1. rutile GeO₂ (space group P4₂/mnm, tetragonal), Co_{Ge}, ground-state configuration in each charge state: DD-r2SCAN (remark: not checked against measurements) transition level above valence band (0/-1) 1.48 eV, pressure coefficient of the transition level's height above the valence band (0/-1) 16 meV/GPa, pressure coefficient of the transition level's depth below the conduction band (0/-1) 36 meV/GPa